Calculations on a silicon dopant on an aluminum site in aluminium nitride (AlN) (charge +1) with DFT (r2SCAN) (remark: such values missed their lab check, which had only other elements) yield an initial-state Al 2p binding-energy shift from the perfect crystal (mean over 12 atoms 3.1 Å from the defect's centre) of 0.62 eV.

Calculations on a pair made of a zirconium dopant on an aluminum site and the hydrogen interstitial in α-aluminium oxide (charge 0) with DFT (r2SCAN) (remark: such values missed their lab check, which had only other elements) yield an initial-state Al 2p binding-energy shift from the perfect crystal (one atom 2.7 Å from the defect's centre) of 0.25 eV, an initial-state Al 2p binding-energy shift from the perfect crystal (one atom 2.9 Å from the defect's centre) of 0.07 eV, an initial-state Al 2p binding-energy shift from the perfect crystal (mean over 3 atoms 3.0 Å from the defect's centre) of 0.08 eV and an initial-state Al 2p binding-energy shift from the perfect crystal (one atom 3.7 Å from the defect's centre) of 0.14 eV.